DFT results

| formula | space group | functional | remark | mixing enthalpy with respect to C2/m Bi4Se4TeS and C2/m Sc4Se4TeS [meV atom⁻¹] |
|---|---|---|---|---|
| ScBi3Se4TeS | Cm | LAK | doubtful: it includes the strain energy of another functional's geometry | -3.287 |